Relaxed structures from a DFT study of the etch step (*C)3CH + CH3(g) → (*C)3C• + CH4(g) (CH3• taking H) on diamond(111), with one H on each top C atom

They can include metastable forms, forms that only their symmetry keeps from distorting, and reference structures, such as a clean host or a free molecule. Many lattices were held, and may come from another functional. Learned potentials proposed many of the starting structures, and made any amorphous part.

A slab (97 C and 35 H atoms, net moment 1 μB), relaxed in r2SCAN+rVV10 with the first 48 atoms held:
132
Lattice="10.0616 0 0 -5.0308 8.7136 0 0 0 22.5" pbc="T T F"
H 1.258 0.726 6
H 3.773 0.726 6
H 6.288 0.726 6
H 8.804 0.726 6
H 0 2.905 6
H 2.515 2.905 6
H 5.031 2.905 6
H 7.546 2.905 6
H -1.258 5.083 6
H 1.258 5.083 6
H 3.773 5.083 6
H 6.288 5.083 6
H -2.515 7.261 6
H 0 7.261 6
H 2.515 7.261 6
H 5.031 7.261 6
C 1.258 0.726 7.101
C 3.773 0.726 7.101
C 6.288 0.726 7.101
C 8.804 0.726 7.101
C 0 2.905 7.101
C 2.515 2.905 7.101
C 5.031 2.905 7.101
C 7.546 2.905 7.101
C -1.258 5.083 7.101
C 1.258 5.083 7.101
C 3.773 5.083 7.101
C 6.288 5.083 7.101
C -2.515 7.261 7.101
C 0 7.261 7.101
C 2.515 7.261 7.101
C 5.031 7.261 7.101
C 0 0 7.615
C 2.515 0 7.615
C 5.031 0 7.615
C 7.546 0 7.615
C -1.258 2.178 7.615
C 1.258 2.178 7.615
C 3.773 2.178 7.615
C 6.288 2.178 7.615
C -2.515 4.357 7.615
C 0 4.357 7.615
C 2.515 4.357 7.615
C 5.031 4.357 7.615
C -3.773 6.535 7.615
C -1.258 6.535 7.615
C 1.258 6.535 7.615
C 3.773 6.535 7.615
C 0 0 9.154
C 2.516 0 9.154
C 5.031 0 9.154
C 7.546 0 9.154
C -1.257 2.179 9.154
C 1.258 2.179 9.154
C 3.773 2.179 9.154
C 6.289 2.178 9.154
C -2.515 4.357 9.154
C 0 4.357 9.154
C 2.516 4.357 9.154
C 5.031 4.357 9.154
C -3.773 6.535 9.154
C -1.257 6.535 9.154
C 1.258 6.535 9.154
C 3.773 6.535 9.154
C 0 1.452 9.666
C 2.516 1.452 9.666
C 5.031 1.452 9.666
C 7.547 1.452 9.666
C -1.257 3.631 9.666
C 1.258 3.631 9.666
C 3.773 3.631 9.666
C 6.289 3.631 9.666
C -2.515 5.809 9.667
C 0 5.809 9.666
C 2.516 5.809 9.666
C 5.031 5.809 9.666
C -3.773 7.988 9.666
C -1.257 7.987 9.666
C 1.258 7.987 9.666
C 3.773 7.987 9.666
C 0.001 1.453 11.214
C 2.516 1.453 11.214
C 5.031 1.452 11.214
C 7.547 1.452 11.214
C -1.257 3.631 11.214
C 1.258 3.631 11.213
C 3.773 3.631 11.214
C 6.289 3.631 11.214
C -2.514 5.809 11.214
C 0.001 5.809 11.213
C 2.516 5.809 11.213
C 5.031 5.809 11.214
C -3.772 7.988 11.214
C -1.257 7.987 11.214
C 1.258 7.987 11.214
C 3.773 7.987 11.214
C 1.258 0.726 11.701
C 3.773 0.726 11.701
C 6.289 0.726 11.701
C 8.805 0.726 11.701
C 0.001 2.905 11.701
C 2.516 2.905 11.702
C 5.031 2.905 11.701
C 7.547 2.905 11.701
C -1.256 5.083 11.701
C 1.258 5.083 11.7
C 3.773 5.083 11.701
C 6.289 5.083 11.701
C -2.515 7.261 11.701
C 0.001 7.261 11.701
C 2.516 7.261 11.701
C 5.031 7.261 11.701
H 1.258 0.727 12.808
H 3.773 0.726 12.808
H 6.289 0.726 12.808
H 8.804 0.726 12.808
H 0.003 2.906 12.808
H 2.514 2.907 12.808
H 5.03 2.905 12.808
H 7.547 2.905 12.808
H -1.253 5.083 12.808
H 1.26 5.083 12.807
H 3.771 5.084 12.808
H 6.289 5.083 12.808
H -2.515 7.261 12.808
H 0.002 7.259 12.808
H 2.515 7.258 12.808
H 5.032 7.262 12.808
H 2.451 4.46 15.246
H 0.649 4.005 15.457
C 1.441 4.739 15.507
H 1.227 5.744 15.841

A slab (97 C and 35 H atoms, net moment 1 μB), relaxed in r2SCAN+rVV10 with the first 48 atoms held:
132
Lattice="10.0616 0 0 -5.0308 8.7136 0 0 0 22.5" pbc="T T F"
H 1.258 0.726 6
H 3.773 0.726 6
H 6.288 0.726 6
H 8.804 0.726 6
H 0 2.905 6
H 2.515 2.905 6
H 5.031 2.905 6
H 7.546 2.905 6
H -1.258 5.083 6
H 1.258 5.083 6
H 3.773 5.083 6
H 6.288 5.083 6
H -2.515 7.261 6
H 0 7.261 6
H 2.515 7.261 6
H 5.031 7.261 6
C 1.258 0.726 7.101
C 3.773 0.726 7.101
C 6.288 0.726 7.101
C 8.804 0.726 7.101
C 0 2.905 7.101
C 2.515 2.905 7.101
C 5.031 2.905 7.101
C 7.546 2.905 7.101
C -1.258 5.083 7.101
C 1.258 5.083 7.101
C 3.773 5.083 7.101
C 6.288 5.083 7.101
C -2.515 7.261 7.101
C 0 7.261 7.101
C 2.515 7.261 7.101
C 5.031 7.261 7.101
C 0 0 7.615
C 2.515 0 7.615
C 5.031 0 7.615
C 7.546 0 7.615
C -1.258 2.178 7.615
C 1.258 2.178 7.615
C 3.773 2.178 7.615
C 6.288 2.178 7.615
C -2.515 4.357 7.615
C 0 4.357 7.615
C 2.515 4.357 7.615
C 5.031 4.357 7.615
C -3.773 6.535 7.615
C -1.258 6.535 7.615
C 1.258 6.535 7.615
C 3.773 6.535 7.615
C 0 0 9.154
C 2.515 0 9.154
C 5.031 0 9.154
C 7.546 0 9.154
C -1.258 2.178 9.154
C 1.258 2.178 9.154
C 3.773 2.178 9.154
C 6.288 2.178 9.154
C -2.515 4.357 9.154
C 0 4.357 9.154
C 2.515 4.357 9.154
C 5.031 4.357 9.154
C -3.773 6.535 9.154
C -1.258 6.535 9.154
C 1.258 6.535 9.154
C 3.773 6.535 9.154
C 0 1.452 9.666
C 2.515 1.452 9.666
C 5.031 1.452 9.666
C 7.546 1.452 9.666
C -1.258 3.631 9.666
C 1.258 3.631 9.666
C 3.773 3.631 9.666
C 6.289 3.631 9.666
C -2.515 5.809 9.666
C 0 5.809 9.666
C 2.516 5.809 9.666
C 5.031 5.809 9.666
C -3.773 7.988 9.666
C -1.258 7.988 9.666
C 1.258 7.988 9.666
C 3.773 7.988 9.666
C 0 1.453 11.214
C 2.515 1.453 11.214
C 5.031 1.452 11.213
C 7.546 1.452 11.213
C -1.258 3.631 11.214
C 1.258 3.631 11.213
C 3.773 3.631 11.213
C 6.288 3.631 11.213
C -2.515 5.809 11.214
C 0.001 5.809 11.213
C 2.515 5.809 11.212
C 5.031 5.809 11.214
C -3.773 7.988 11.214
C -1.258 7.988 11.213
C 1.258 7.987 11.213
C 3.773 7.988 11.213
C 1.258 0.726 11.701
C 3.773 0.726 11.701
C 6.289 0.726 11.7
C 8.804 0.726 11.701
C 0 2.905 11.7
C 2.515 2.905 11.701
C 5.031 2.905 11.701
C 7.546 2.905 11.701
C -1.257 5.083 11.701
C 1.258 5.083 11.7
C 3.773 5.083 11.7
C 6.288 5.083 11.701
C -2.515 7.261 11.701
C 0 7.261 11.7
C 2.515 7.261 11.7
C 5.031 7.261 11.701
H 1.258 0.728 12.808
H 3.773 0.726 12.807
H 6.289 0.725 12.807
H 8.804 0.726 12.807
H 0.002 2.907 12.807
H 2.514 2.907 12.807
H 5.03 2.905 12.807
H 7.546 2.904 12.807
H -1.256 5.083 12.808
H 1.261 5.081 12.808
H 3.77 5.083 12.807
H 6.288 5.083 12.807
H -2.515 7.262 12.807
H 0 7.262 12.807
H 2.515 7.26 12.807
H 5.03 7.261 12.807
H 1.221 6.127 15.444
H 2.417 4.692 15.538
C 1.403 5.064 15.503
H 0.571 4.378 15.565

A slab (97 C and 35 H atoms, net moment 1 μB), relaxed in r2SCAN+rVV10 with the first 48 atoms held:
132
Lattice="10.0616 0 0 -5.0308 8.7136 0 0 0 22.5" pbc="T T F"
H 1.258 0.726 6
H 3.773 0.726 6
H 6.288 0.726 6
H 8.804 0.726 6
H 0 2.905 6
H 2.515 2.905 6
H 5.031 2.905 6
H 7.546 2.905 6
H -1.258 5.083 6
H 1.258 5.083 6
H 3.773 5.083 6
H 6.288 5.083 6
H -2.515 7.261 6
H 0 7.261 6
H 2.515 7.261 6
H 5.031 7.261 6
C 1.258 0.726 7.101
C 3.773 0.726 7.101
C 6.288 0.726 7.101
C 8.804 0.726 7.101
C 0 2.905 7.101
C 2.515 2.905 7.101
C 5.031 2.905 7.101
C 7.546 2.905 7.101
C -1.258 5.083 7.101
C 1.258 5.083 7.101
C 3.773 5.083 7.101
C 6.288 5.083 7.101
C -2.515 7.261 7.101
C 0 7.261 7.101
C 2.515 7.261 7.101
C 5.031 7.261 7.101
C 0 0 7.615
C 2.515 0 7.615
C 5.031 0 7.615
C 7.546 0 7.615
C -1.258 2.178 7.615
C 1.258 2.178 7.615
C 3.773 2.178 7.615
C 6.288 2.178 7.615
C -2.515 4.357 7.615
C 0 4.357 7.615
C 2.515 4.357 7.615
C 5.031 4.357 7.615
C -3.773 6.535 7.615
C -1.258 6.535 7.615
C 1.258 6.535 7.615
C 3.773 6.535 7.615
C 0 0 9.155
C 2.515 0 9.155
C 5.031 0 9.155
C 7.546 0 9.155
C -1.258 2.178 9.155
C 1.258 2.177 9.153
C 3.773 2.178 9.155
C 6.288 2.178 9.154
C -2.515 4.357 9.155
C -0.001 4.357 9.154
C 2.516 4.357 9.154
C 5.031 4.357 9.155
C -3.773 6.535 9.155
C -1.259 6.536 9.153
C 1.258 6.536 9.154
C 3.775 6.536 9.153
C 0 1.452 9.667
C 2.516 1.452 9.667
C 5.031 1.452 9.667
C 7.546 1.452 9.667
C -1.258 3.631 9.667
C 1.258 3.627 9.66
C 3.773 3.63 9.668
C 6.289 3.631 9.667
C -2.515 5.809 9.667
C -0.003 5.811 9.66
C 2.518 5.811 9.66
C 5.031 5.809 9.667
C -3.773 7.987 9.667
C -1.258 7.988 9.667
C 1.258 7.988 9.667
C 3.773 7.988 9.667
C 0 1.453 11.214
C 2.515 1.453 11.215
C 5.031 1.452 11.214
C 7.546 1.452 11.214
C -1.258 3.631 11.215
C 1.258 3.634 11.225
C 3.773 3.631 11.215
C 6.288 3.631 11.214
C -2.515 5.809 11.214
C 0.002 5.808 11.225
C 2.513 5.808 11.225
C 5.03 5.809 11.215
C -3.773 7.987 11.214
C -1.257 7.987 11.215
C 1.258 7.988 11.215
C 3.772 7.987 11.214
C 1.258 5.083 11.599
C 1.258 0.726 11.702
C 3.773 0.726 11.701
C 6.289 0.726 11.701
C 8.804 0.726 11.701
C -0.003 2.905 11.706
C 2.518 2.905 11.706
C 5.031 2.904 11.701
C 7.546 2.904 11.701
C -1.258 5.08 11.706
C 3.774 5.08 11.706
C 6.289 5.083 11.701
C -2.515 7.261 11.702
C 0.002 7.263 11.706
C 2.514 7.263 11.706
C 5.03 7.261 11.702
H 1.258 0.727 12.808
H 3.773 0.726 12.808
H 6.289 0.726 12.808
H 8.804 0.726 12.808
H -0.005 2.904 12.811
H 2.521 2.904 12.811
H 5.031 2.904 12.808
H 7.546 2.904 12.808
H -1.261 5.079 12.811
H 3.776 5.079 12.811
H 6.288 5.083 12.808
H -2.515 7.261 12.808
H 0.002 7.266 12.811
H 2.513 7.266 12.811
H 5.03 7.261 12.808
H 1.283 5.117 14.214
C 1.291 5.116 15.307
H 0.493 4.471 15.677
H 2.251 4.744 15.666
H 1.135 6.13 15.676

A slab (97 C and 35 H atoms, net moment 1 μB), relaxed in r2SCAN+rVV10 with the first 48 atoms held:
132
Lattice="10.0616 0 0 -5.0308 8.7136 0 0 0 22.5" pbc="T T F"
H 1.258 0.726 6
H 3.773 0.726 6
H 6.288 0.726 6
H 8.804 0.726 6
H 0 2.905 6
H 2.515 2.905 6
H 5.031 2.905 6
H 7.546 2.905 6
H -1.258 5.083 6
H 1.258 5.083 6
H 3.773 5.083 6
H 6.288 5.083 6
H -2.515 7.261 6
H 0 7.261 6
H 2.515 7.261 6
H 5.031 7.261 6
C 1.258 0.726 7.101
C 3.773 0.726 7.101
C 6.288 0.726 7.101
C 8.804 0.726 7.101
C 0 2.905 7.101
C 2.515 2.905 7.101
C 5.031 2.905 7.101
C 7.546 2.905 7.101
C -1.258 5.083 7.101
C 1.258 5.083 7.101
C 3.773 5.083 7.101
C 6.288 5.083 7.101
C -2.515 7.261 7.101
C 0 7.261 7.101
C 2.515 7.261 7.101
C 5.031 7.261 7.101
C 0 0 7.615
C 2.515 0 7.615
C 5.031 0 7.615
C 7.546 0 7.615
C -1.258 2.178 7.615
C 1.258 2.178 7.615
C 3.773 2.178 7.615
C 6.288 2.178 7.615
C -2.515 4.357 7.615
C 0 4.357 7.615
C 2.515 4.357 7.615
C 5.031 4.357 7.615
C -3.773 6.535 7.615
C -1.258 6.535 7.615
C 1.258 6.535 7.615
C 3.773 6.535 7.615
C 0 0 9.154
C 2.515 0 9.154
C 5.031 0 9.154
C 7.546 0 9.154
C -1.258 2.179 9.154
C 1.258 2.178 9.154
C 3.773 2.178 9.154
C 6.288 2.179 9.154
C -2.515 4.357 9.154
C 0 4.357 9.154
C 2.515 4.357 9.154
C 5.031 4.357 9.154
C -3.773 6.535 9.154
C -1.258 6.535 9.154
C 1.258 6.535 9.154
C 3.773 6.535 9.154
C 0 1.452 9.666
C 2.515 1.452 9.666
C 5.031 1.452 9.666
C 7.546 1.452 9.666
C -1.258 3.631 9.666
C 1.258 3.631 9.666
C 3.773 3.631 9.666
C 6.288 3.631 9.666
C -2.515 5.809 9.666
C 0 5.809 9.666
C 2.515 5.809 9.665
C 5.031 5.809 9.666
C -3.773 7.987 9.667
C -1.258 7.987 9.666
C 1.258 7.987 9.666
C 3.773 7.987 9.666
C 0 1.452 11.214
C 2.515 1.453 11.214
C 5.031 1.452 11.214
C 7.546 1.452 11.214
C -1.258 3.631 11.214
C 1.258 3.631 11.213
C 3.773 3.631 11.214
C 6.288 3.631 11.214
C -2.515 5.809 11.214
C 0 5.809 11.213
C 2.515 5.809 11.212
C 5.031 5.809 11.214
C -3.773 7.988 11.214
C -1.258 7.987 11.214
C 1.258 7.987 11.214
C 3.773 7.987 11.214
C 1.258 0.726 11.701
C 3.773 0.726 11.701
C 6.289 0.726 11.701
C 8.804 0.726 11.701
C 0 2.905 11.701
C 2.515 2.905 11.701
C 5.031 2.905 11.701
C 7.546 2.905 11.701
C -1.257 5.083 11.701
C 1.258 5.083 11.7
C 3.772 5.083 11.7
C 6.288 5.083 11.701
C -2.515 7.261 11.701
C 0 7.261 11.701
C 2.515 7.261 11.7
C 5.031 7.261 11.701
H 1.258 0.727 12.808
H 3.773 0.726 12.808
H 6.288 0.726 12.808
H 8.804 0.726 12.808
H 0.001 2.907 12.807
H 2.514 2.907 12.807
H 5.03 2.905 12.808
H 7.546 2.905 12.808
H -1.256 5.083 12.807
H 1.259 5.084 12.806
H 3.77 5.083 12.807
H 6.289 5.083 12.808
H -2.515 7.261 12.808
H 0.001 7.26 12.807
H 2.514 7.259 12.807
H 5.03 7.261 12.808
H 1.371 3.983 15.438
C 1.375 5.064 15.422
H 0.44 5.606 15.429
H 2.312 5.603 15.421
